compound  space group  functional  remark  formation enthalpy [eV/atom]
Cs$_2$Mg$_2$KTlTe$_4$  Cm, no. 8  PET-OMAD-S (machine-learned potential)  -  -0.87
Mg$_2$Ga$_2$Al$_3$  C2/m, no. 12  PET-MAD-S 1.6 (machine-learned potential)  -  -0.05
CaRhNiSi$_2$  I$\bar{4}$m2, no. 119  PBEsol  -  -0.82
In$_4$Sn$_4$Bi$_3$Sb  P$\bar{4}$3m, no. 215  PBEsol  -  0.10
MgRuAs  P$\bar{6}$2m, no. 189  LDA  doubtful: it includes the strain energy of another functional's geometry  -0.38
Ti$_2$Se  C2/m, no. 12  PET-OMat-S (machine-learned potential)  -  -0.80
Al$_4$B$_2$As$_3$Sb$_3$  Cm, no. 8  PBEsol  -  0.01
SnSi  Cm  optB88-vdW  doubtful: it includes the strain energy of another functional's geometry  0.16
Cr$_{12}$IrRh$_3$  Fm$\bar{3}$, no. 202  SevenNet-l3i5 (machine-learned potential)  -  -0.04
HfTiCu$_3$  P4/nmm, no. 129  PBEsol  -  -0.14
Ta3V3CrGa  R3  MACE-MPA-0 (machine-learned potential)  -  -0.05
NbRu$_5$Si$_4$  P4/mmm, no. 123  OFR2  doubtful: it includes the strain energy of another functional's geometry  -0.55
Pt5Cu4  I4/mmm  WC  doubtful: it includes the strain energy of another functional's geometry  -0.09
Hf$_3$Au$_2$Al  Fd$\bar{3}$m, no. 227  MACE-MPA-0 (machine-learned potential)  -  -0.42
LaZnPS  R-3m  MACE-MPA-0 (machine-learned potential)  -  -1.20
K$_4$LiAg$_3$Ti$_2$S$_8$  P1, no. 1  r2SCAN  -  -1.16